Formula & Symmetry & Theory & Result \\
\hline
Ir2Zn3 & P-3m1 & BEEF-vdW & volume 16.4 Å³/atom \\
In3AlBi4 & Pm & DFT-PBEsol & density of states within about 0.2 eV of the Fermi level 0.053 states/eV per atom; shear modulus (Hill average) 15.88 GPa; Young's modulus (Hill average) 41.74 GPa; Poisson's ratio (Hill average) 0.314; longitudinal speed of sound in a polycrystal 2.914 km/s; transverse speed of sound in a polycrystal 1.517 km/s \\